Formula, Case, Method, Remark, C_Q (e²qQ/h) of ¹⁷O [MHz], η (EFG)
amorphous InGaZnO4 of low density (5.53 g/cm³), "O atom (neighbours Ga at 1.94 Å (which has 5 O), In at 2.08 Å (4 O), In at 2.19 Å (6 O); 3.5 Å from the defect) at an O vacancy (charge 0; the missing O was bonded to 2 In and 2 Ga; nearest metals Ga at 1.7 Å, In at 1.8 Å, In at 2.4 Å, Ga at 2.5 Å and In at 3.3 Å)", HSE06 on r²SCAN geometries, such values missed their lab check; a learned potential made the glass, 4.99, 0.47